Simulation summary

Task: estimate the r2SCAN+rVV10//rev-vdW-DF2 result for an adlayer of atomic C on Al/Rh-terminated RhAl(110) (1.01 nm² cell) (remark: not checked against measurements; the surface itself rearranges; at best metastable in rev-vdW-DF2).
Answer: ΔE_f per adsorbate at 7.9 nm^-2 vs. CH₄(g) and H₂(g), mean 3.54 eV, ΔE_f per adsorbate at 10.9 nm^-2 vs. CH₄(g) and H₂(g), mean 3.71 eV and ΔE_f per adsorbate at 11.9 nm^-2 vs. CH₄(g) and H₂(g), mean 3.80 eV

Task: estimate the ωB97M-V//ωB97X-D3(BJ) result for the F⁻ + CI₃ dissociation channel of isolated CFI₃⁻ (remark: not checked against measurements).
Answer: dissociation energy at 0 K 2.83 eV

Task: estimate the DD-r2SCAN result for the O–H complex (Oᵢ–Hᵢ) in α-Ge (most stable geometry for each charge state).
Answer: lowest eigenvalue of the elastic dipole tensor in charge state +1, with the Fermi level at the VBM (positive for lattice expansion) 4.4 eV, middle principal elastic dipole moment at charge +1, Fermi level at VBM (sign convention: positive expands the crystal) 5.2 eV and largest elastic dipole eigenvalue at charge +1, Fermi energy at the valence-band maximum (positive if the lattice expands) 17.2 eV

Task: estimate the r2SCAN+rVV10 result for MoO2Cl2 adsorbed on bare Ni(111) (coverage 1.20 per nm², intact) (remark: at best metastable, as a reacted form is lower in r2SCAN+rVV10).
Answer: length of the shortest adsorbate-to-surface Mo-Ni bond 2.48 Å, length of the shortest adsorbate-to-surface Cl-Ni bond 2.36 Å, length of the shortest adsorbate-to-surface O-Ni bond 1.93 Å, largest change in Mo-Cl bond length on adsorption 0.298 Å and largest change in Mo-O bond length on adsorption 0.286 Å

Q: What does RPA@PBEsol//r2SCAN+rVV10 give for H₂S adsorbed on unpassivated 4H-SiC(112̄0) (molecularly adsorbed at 0.93 per nm²) (remark: this method missed its lab check; at best metastable, as a reacted form is lower in r2SCAN+rVV10)?
A: The adsorption energy (negative if bound) is -0.98 eV.

Q: What does r²SCAN give for O vacancy decorated with 2 H atoms near the amorphous SiO₂/amorphous InGaZnO₄ interface (a-SiO₂ side of interface 1, d = 0.3 Å) (remark: one site in one model; the passivant doesn't stay bonded at the defect; its depth differs with its charge; this method missed its lab check)?
A: The length of the O-H bond, charge +4 is 0.983 Å, the harmonic O–H stretching wavenumber in charge state +4 is 3353 cm-1, the fundamental O-H stretch frequency (anharmonic), charge state +4 is 3053 cm-1, the harmonic O-D stretch wavenumber at charge state +4 is 2441 cm-1 and the anharmonic O–D stretching-mode wavenumber (q = +4) is 2283 cm-1.

Q: What does PBEsol + Boltzmann transport with a constant mean free path give for MgCu₂ (Fd3̄m, cubic) (after r2SCAN structural relaxation) (remark: the same calculation in r2SCAN missed its lab check)?
A: The Hall carrier density at 295 K from the absolute value of the average Hall coefficient is 3.09 ×10²² cm⁻³ and the Hall mobility per nanometre of carrier mean free path (T = 295 K) is 2.48 cm2/V·s.

Q: What does rev-vdW-DF2 give for the band of the antisymmetric C-H stretch of CH3 bonded to C (2 modes per cell) at the reacting site after the step OH* + EtSH → SEt* + H2O on hydroxylated monoclinic HfO₂(1̄11) slab carrying 2.3 bridging and 2.3 terminal OH groups per square nanometer (1.3 nm² per periodic cell) (remark: the product may have lower forms)?
A: The mean bond distance of the stretching bonds is 1.103 Å.

Task: estimate the r²SCAN result for Si-site Cr (CrSi) in Si₂N₂O (Cmc2₁, orthorhombic) (most stable geometry for each charge state) (remark: the supercell may bias an open shell's anisotropy; not checked against measurements).
Answer: lowest eigenvalue of the elastic dipole tensor in charge state -1, with the Fermi level at the VBM (positive for lattice expansion) 5.6 eV, middle principal elastic dipole moment at charge -1, Fermi level at VBM (sign convention: positive expands the crystal) 8.3 eV and largest elastic dipole eigenvalue at charge -1, Fermi energy at the valence-band maximum (positive if the lattice expands) 15.8 eV

Task: estimate the r2SCAN with a full core hole result for an O atom (neighbours Zn at 1.90 Å (which has 3 O), Ga at 1.93 Å (5 O), In at 2.16 Å (4 O); 2.15 Å from the defect) at an O vacancy (charge +2; the missing O was bonded to 1 In and 3 Zn; nearest metals In at 1.6 Å, Zn at 2.5 Å, Zn at 2.5 Å, Zn at 2.7 Å and Ga at 3.0 Å) in a-In–Ga–Zn–O with cation ratio In:Ga:Zn = 1:1:4 (remark: such values missed their lab check; a learned potential made the glass).
Answer: chemical shift of the O K absorption edge onset vs. the same atom with the defect absent -0.55 eV and O K-edge absorption centroid shift relative to the same atom without the defect 0.09 eV

Q: What does r2SCAN-D4//ωB97X-D3(BJ) give for the reaction RhBr(CO)₃(g) + e⁻ → Rh(CO)₃⁺(g) + Br(g) + 2e⁻ (remark: not checked against measurements)?
A: The reaction threshold energy from thermochemistry at 0 K is 10.94 eV.

Task: estimate the PBE0-D3(BJ)//ωB97X-D3(BJ) result for the gas-phase dissociative electron attachment e⁻ + MoO2Cl2(SMe2) → MoOCl2(SMe2) + O⁻ (remark: not checked against measurements; a ground state's spin is unsure).
Answer: reaction threshold energy from thermochemistry at 0 K 3.99 eV

Task: estimate the ωB97M-V/C-PCM//B3LYP-D4 result for oxidation by aqueous HO₂⁻ of the Ge–Ge bond in germanium modeled as a Ge(GeH₃)₃–GeH₃ cluster (microsolvated by 3 additional H2O, c(etchant) = 1 mol/L, oxidation in multiple steps) (remark: this method missed its lab check).
Answer: free energy of the pre-reaction complex with respect to the isolated reactants at 25 °C 29.7 kJ mol⁻¹, Gibbs free energy of the intermediate (bond cleaved, nothing in its place) relative to the separated reactants at 25 °C 50.2 kJ mol⁻¹, Gibbs energy of the second transition state relative to the separated reactants (Ge-O forms and O-O breaks, 25 °C) 101.7 kJ/mol and Gibbs free energy of the product complex relative to the separated reactants at 25 °C -310.0 kJ mol⁻¹

Task: estimate the LAK + Boltzmann transport with a constant mean free path result for α-NaHg (at the r2SCAN equilibrium geometry, lattice constants ordered c < a < b) (remark: the same calculation in r2SCAN missed its lab check; so anisotropic that a polycrystal's value can lie far from the mean).
Answer: Hall carrier density at 295 K from the absolute value of the average Hall coefficient 1.46 ×10²² cm⁻³ and Hall mobility per nanometre of carrier mean free path (T = 295 K) 2.36 cm2/V·s

Q: What does PBEsol ΔSCF on r2SCAN+rVV10 geometries give for a surface O atom (bonded to Si, and to Hf of the adsorbate; 0.4 Å below the adsorbate-free surface's top heavy atom) beside the adsorbed product of the step Hf-O-H* + AlMe3 → Hf-O-AlMe2* + CH4 (earlier: HfCl4 binds at O-H and loses Cl as HCl, then H2O replaces the grafted group's Cl with OH, releasing HCl (three times)) on α-cristobalite SiO₂(101) with 4.9 Q³ silanols/nm² (adsorption density 0.61 nm⁻²) (remark: its lab check passed, but had no case like this; the product may have lower forms)?
A: The oxygen 1s ionisation energy referred to the adsorbate-free surface's vacuum level after calibration against a single measured line is 537.34 eV and the O 1s relative binding energy (substrate line set to zero) is -0.60 eV.

Q: What does LAK on r2SCAN+rVV10 geometries give for 2H-MoTe2 (P63/mmc) with Nb on 12.5% of the Mo sites (1.6×10²¹ cm⁻³) (bulk layered crystal, periodic array of neutral dopants, at the undoped r2SCAN+rVV10 lattice, no spin-orbit coupling) (remark: the same calculation in HSE06 missed its lab check; the sampled k-points may miss some valleys)?
A: The optical effective mass of the undoped host with the same number of holes in a jellium background is 1.41 m_e and the unscreened plasma energy E_p of the host crystal with the same hole density compensated by jellium instead of dopant ions is 1.26 eV.

Q: What does LAK on r2SCAN geometries give for a Ga atom (bonded to 5 O at 1.89 to 2.04 Å) in a-In–Ga–Zn–O with cation ratio In:Ga:Zn = 1:4:1 (pristine structure from quench run 2) (remark: such values missed their lab check; a learned potential made the glass)?
A: The C_Q(⁷¹Ga) is -10.5 MHz.

Task: estimate the rev-vdW-DF2 result for Co/Si-terminated CoSi(100) with adsorbed PH₃.
Answer: zero-point energy change on adsorption (ΔZPE) 0.1 eV, net Bader charge of the adsorbate 0.12 e, ΔΦ upon adsorption (1 adsorbate per 1.17 nm²) -0.42 eV and largest harmonic frequency of the adsorbed species 2316 cm-1

Q: What does ωB97X-D3(BJ) give for gaseous Zn(MeCp)2⁻ (doublet, rearranged, anion of: bis(methylcyclopentadienyl)zinc)?
A: The Hirshfeld partial charge on zinc is 0.27 e and the Zn Hirshfeld spin population is 0.66.

Task: estimate the LDA result for Fe-doped tetragonal (P42/nmc) Hf₀.₅Zr₀.₅O₂ with Fe on 18.8% of cation sites and compensating vacancies on 4.69% of O sites (fully relaxed Hf₁₃Zr₁₃Fe₆O₆₁ supercell, one special quasi-random structure) (remark: the same calculation in r2SCAN+rVV10 missed its lab check; the tetragonal cell is distorted, and is tetragonal only on average).
Answer: energy relative to the polar orthorhombic Pca2_1 phase -27.0 meV per formula unit

Q: What does LDA give for Ba-doped polar orthorhombic Hf₀.₅Zr₀.₅O₂ (Pca2₁) with Ba on 6.25% of cation sites and charge-compensating vacancies on 3.12% of O sites (fully relaxed Hf₁₅Zr₁₅Ba₂O₆₂ supercell, one special quasi-random structure) (remark: not checked against measurements)?
A: The a-axis lattice constant is 5.240 Å, the unit-cell dimension along the b axis is 4.992 Å and the unit-cell dimension along the c axis is 5.070 Å.

Task: estimate the B2GP-PLYP-D3(BJ)//ωB97X-D3(BJ) result for the reaction LuOF(g) + e⁻ → LuO⁺(g) + F(g) + 2e⁻ (remark: not checked against measurements).
Answer: reaction threshold energy from thermochemistry at 0 K 12.45 eV

Q: What does HSE give for Al on Mo's site in free-standing monolayer 2H-MoTe2 (remark: the spin is unsure; may be a broken-symmetry spin state; such sites, shapes and spins missed their lab check)?
A: The net magnetic moment from spin at q = -1 is 2 μB.

Q: What does rev-vdW-DF2 give for the reaction COOH* → COH* + O* on Co(0001) (remark: this method missed its lab check)?
A: The transition-state energy relative to the adsorbed reactant is 0.88 eV.